{"formula": "K3FrBr4", "sg": "Cmmm", "xc": "r2SCAN meta-GGA", "min. optical phonon freq. at Γ (imag. as negative) [cm⁻¹]": 31.09}
{"formula": "ordered Ga0.6Al0.4P", "sg": "R3m", "xc": "DFT (PBEsol)", "remark": "without LO-TO splitting", "maximum zone-center phonon frequency (no LO-TO splitting) [cm⁻¹]": 462}
{"formula": "zinc sulfide (ZnS)", "sg": "P3m1", "case": "under biaxial strain of -0.5% in the (10-10) plane", "xc": "Stillinger-Weber (force field)", "min. optical phonon freq. at Γ (imag. as negative) [cm⁻¹]": 30.54}
{"formula": "GaAg2BSSe3", "sg": "P1", "case": "under biaxial strain of +2% in the (001) plane", "xc": "DFT (PBEsol)", "mean atomic volume [Å³/atom]": 20.6}
{"formula": "Sc3IrIn2Al3", "sg": "P-62m", "xc": "TM", "mean atomic volume [Å³/atom]": 19.1}
{"formula": "Cd2C", "sg": "Fm-3m", "xc": "HSE06 hybrid DFT", "near-Fermi-level density of states (DOS, window half-width ≈ 0.4 eV) [states/eV per atom]": 0.065, "highest Gamma-point phonon wavenumber of the calculated cell [cm⁻¹]": 397.5}
{"formula": "Rb4TlF5", "sg": "I4", "xc": "PET-MAD-S 1.6 (machine-learned potential)", "min. optical phonon freq. at Γ (imag. as negative) [cm⁻¹]": 49.92}
{"formula": "CuInSb", "sg": "Fmmm", "xc": "DFT (PBEsol)", "formation energy from the elements [eV per atom]": 0.08}